- WV3C4 (space group P-6m2): AM05 theoretical band gap 0.00 eV
- ordered Ba₀.₅Sr₀.₅In₂S₂Se₂ (space group C222), at 4 GPa: LDA theoretical band gap 1.89 eV